Formula & Case & Method & Remark & Result \\
\hline
clean (111) surface of copper & tetrakis(dimethylamido)hafnium adsorbed on a full inhibitor layer of butanethiol (bound by BuSH → C4H9S* + ½ H2; 6.1 per nm²), surface cell area 1.48 nm² & r2SCAN+rVV10 & - & minimum molecule–inhibitor H–H distance 2.34 Å; z-position of the precursor Hf relative to the top heavy atom of the undisturbed layer 4.4 Å; Bader net charge of the adsorbate 0.01 e \\
bare Ru(0001) & bis(ethylcyclopentadienyl)ruthenium adsorbed on a full inhibitor layer of butylamine (bound by BuNH2 → C4H10N* + ½ H2; 2.5 per nm²), 1.57 nm² cell & r2SCAN+rVV10 & - & minimum molecule–inhibitor H–H distance 2.05 Å; z-position of the precursor Ru relative to the top heavy atom of the undisturbed layer 2.1 Å; Bader net charge of the adsorbate -0.02 e \\
clean (110) surface of tungsten & bis(ethylbenzene)molybdenum adsorbed on a full inhibitor layer of butanethiol (bound by BuSH → C4H9* + S* + ½ H2; 2.7 per nm²), surface cell area 1.48 nm² & r2SCAN+rVV10 & - & minimum molecule–inhibitor H–H distance 1.99 Å; z-position of the precursor Mo relative to the top heavy atom of the undisturbed layer 1.8 Å; Bader net charge of the adsorbate 0.15 e \\
amorphous WO3 with 4.1 OH per nm² (a model of tungsten's native oxide) & tricarbonyl(trimethylenemethane)ruthenium adsorbed on a full inhibitor layer of trimethoxy(propyl)silane (bound by Si(nPr)(OMe)3 + H* → SiC5H13O2* + CH4O; 2.0 per nm²), less one molecule per cell,, 1.46 nm² cell & r2SCAN+rVV10 & one patch of a glass that a learned potential made & minimum molecule–inhibitor H–H distance 2.14 Å; z-position of the precursor Ru relative to the top heavy atom of the undisturbed layer -0.4 Å; Bader net charge of the adsorbate 0.01 e \\